crystal & space group & functional & r2SCAN electronic dielectric constant & observed \\
\hline
WHg2Te2O8 & P-1 & DFT-r2SCAN & 3.76 & - \\
molybdenum ditelluride (MoTe2) & P6_3/mmc & DFT-r2SCAN & 17.25 & electronic permittivity 20.3 (2H, in the basal plane, infrared reflectivity) \\
scheelite-type PbWO4 & I41/a & DFT-r2SCAN & 4.57 & electronic permittivity 4.3 (single crystal, in the basal plane, 293 K, infrared reflectivity oscillator fit) \\
ZnMg2AsN & P4/mmm & DFT-r2SCAN & 12.01 & - \\
calcium thiocyanate (Ca(SCN)2) & C2/m & DFT-r2SCAN & 3.41 & - \\
RbSrSb (rubidium strontium antimonide) & P4/nmm & DFT-r2SCAN & 5.37 & - \\
Mg2Al2Se5 (magnesium aluminum selenide) & P-3m1 & DFT-r2SCAN & 5.37 & - \\
KGa5Sn8O16 (potassium gallium tin oxide) & I-4 & DFT-r2SCAN & 3.44 & - \\